DFT results

Compound, System, Functional, Remark, "rms EPR linewidth ΔB_rms (whole pattern, In, Ga and H hyperfine structure) [mT]", "Standard deviation σ of the entire In, Ga and H hyperfine pattern in ESR after removing the nucleus with the largest contribution [mT]", Fractional spin participation ratio in a supercell of approximately 170 atoms
non-crystalline InGaZnO4 formed by cooling at 3 kelvin per picosecond, "O vacancy holding one H (charge 0; as H on metal; the missing O was bonded to 1 In, 1 Ga and 1 Zn; nearest metals Ga at 2.0 Å, In at 2.0 Å, Zn at 2.1 Å, Zn at 2.8 Å and Ga at 3.0 Å)", LAK on r²SCAN geometries, not checked against measurements; a learned potential made the glass; it may ionize in a larger cell; this form is never the stable one in HSE06, 157.9, 70.0, 0.051